{"compound": "OH-terminated amorphous Al2O3 (7.2 OH nm⁻²)", "system": "Al atom (bonded to C and 2 Cl, and to O of the surface) of intact adsorbed AlMeCl2, surface concentration Γ = 0.90 nm⁻²", "method": "r2SCAN ΔSCF on r2SCAN+rVV10 geometries", "remark": "its lab check passed, but had no case like this; one small patch, and a learned potential made the glass; the surface is metastable, as it has a lower form; its calibration, in a metal, may not carry over", "Al 2p3/2 binding energy (referenced to the vacuum level of the adsorbate-free surface, calibrated to one measured line) [eV]": 79.55}
{"compound": "a-InGaZnO (In:Ga:Zn = 1:1:4)", "system": "O atom (bonded to 2 In and 2 Zn at 1.97 to 2.34 Å), defect-free, melt-quenched sample 4", "method": "r2SCAN", "remark": "such values missed their lab check; a learned potential made the glass; the sign means little, as η is near 1", "NQCC C_Q for ¹⁷O [MHz]": -2.48, "quadrupolar asymmetry": 0.98}
{"compound": "free-standing (101) slab of tetragonal (P42/nmc) Hf0.5Zr0.5O2 with 6 cation layers", "system": "indexed on a 3.6 × 3.6 × 5.2 Å cell, Hf and Zr in alternate planes, bare, doped with 2 N for O and 1 O vacancy per 45 Å² cell, dopants in the second cation layer", "method": "r2SCAN on r2SCAN+rVV10 geometries", "remark": "the same calculation in r2SCAN+rVV10 missed its lab check; the doped film is only metastable; the doped film is only metastable with the dopants in the middle", "energy change on dopant segregation from the middle of the slab (negative if energetically preferred) [eV per N]": -0.590}
{"compound": "unsupported (110) nanosheet comprising 8 cationic layers of orthorhombic Pca21-HfO2", "system": "polarization along c, H2O adsorbed on both sides, 4 per side per 36 Å² surface cell", "method": "r2SCAN+rVV10", "remark": "not checked against measurements; some molecules are loosely bound and turn easily; sensitive to the arrangement of H; the k-mesh can miss a band edge", "ionisation energy (mean of both faces) [eV]": 6.79, "mean of the top- and bottom-surface EAs [eV]": 1.72, "calculated bandgap (counting any surface states) [eV]": 5.07}
{"compound": "gas-phase EI fragmentation AsO2Cl + e⁻ → [AsOCl]⁺ + O + 2e⁻", "method": "r2SCAN-D4//ωB97X-D3(BJ)", "remark": "not checked against measurements", "minimum energy thermochemically required for the reaction at 0 K [eV]": 13.56}
{"compound": "gas-phase dissociation Si(NEt2) → Si + NEt2", "method": "PBE0-D3(BJ)//ωB97X-D3(BJ)", "remark": "not checked against measurements", "bond dissociation energy (BDE) at 0 K [eV]": 3.81}
{"compound": "MgO", "space_group": "Fm-3m", "system": "Zn migration by the interstitial mechanism, path: the lowest for long-range travel, charge +2", "method": "r2SCAN", "remark": "not checked against measurements", "migration barrier [eV]": 0.84, "pressure derivative of the migration barrier, dE_m/dP [Å^3]": 0.6, "rate of change of the diffusion barrier with equibiaxial tensile strain in the (001) plane, lowest value over orientations [meV/%]": -270, "highest slope of migration energy vs. tensile biaxial strain in the (001) plane among hop orientations [meV/%]": 122, "min. dE_m/dε over orientations (uniaxial stress ∥ [110], tensile ε > 0) [meV/%]": -155, "largest (most positive) strain coefficient of the migration energy among orientations, under uniaxial tension along [110] [meV/%]": 58}
{"compound": "gaseous TaCl5(CO)⁻", "system": "doublet, anion of: carbonylpentachlorotantalum", "method": "ωB97X-D3(BJ)", "shortest Ta–Cl bond length (central atom to ligand) [angstrom]": 2.359, "longest Ta–Cl distance from the central atom to a ligand [angstrom]": 2.408, "Ta–C interatomic distance [angstrom]": 2.211, "min ∠C-Ta-Cl [deg]": 78, "maximum bond angle θ(C-Ta-Cl) [deg]": 180, "smallest Cl–Ta–Cl valence angle [deg]": 90}